DFT results

formula; symmetry; case; theory; result
tetragonal AlGa2PAs2; I-4m2; uniaxially strained by +3% along [100]; r2SCAN+D4; "energy relative to the unstrained cell 7.653 meV/atom; uniaxial stress, positive in tension 3.675 GPa"
rhombohedral La2Rh; R-3m; (0001)-plane biaxial strain: -2.4%, cell clamped out of plane; r2SCAN; "density of states within about 0.2 eV of the Fermi level 1.019 states/eV per atom; mean Fermi velocity 3.728 10⁵ m/s; energy relative to the unstrained cell 10.27 meV/atom; mean in-plane stress, positive in tension -2.284 GPa"